{"compound": "Sc2TiZn", "space_group": "P4/mmm", "method": "DFT (r2SCAN)", "width of hyperbolic range [eV]": 0.00, "mean interband ε2 from 800 to 2500 nm": 37}